First-principles data

| Crystal | Symmetry | Case | Functional | Remark | Result |
|---|---|---|---|---|---|
| sodium ruthenium oxide NaRuO3 | #12 | - | N12 | - | density of states within about 0.4 eV of the Fermi energy 0.521 states/eV per atom |
| MnPt2Al intermetallic | - | (110) thin film, film thickness ~12 Å | BEEF-vdW | not the ground state | magnetic moment per atom 1.06 μ_B/atom |
| Zr2VCo2Cu intermetallic | #12 | - | DFT (r2SCAN) | - | ρ 7.926 g cm⁻³; mean nearest-neighbour (NN) spacing 2.550 Å; cell length a 8.171 Å; lattice parameter b 5.082 Å; c lattice constant 5.066 Å; angle between the a and c axes of the conventional cell 124.3 degrees |
| IrZnIn2 intermetallic | #194 | - | DFT (PBEsol) | - | density of states within about 0.2 eV of the Fermi energy 0.224 states/eV per atom; arithmetic mean of the Voigt and Reuss shear moduli 43.63 GPa; Young's modulus E in the Hill approximation 117.6 GPa; second-order elastic constant C11 195.6 GPa; second-order elastic constant C12 130.4 GPa; second-order elastic constant C13 70.49 GPa |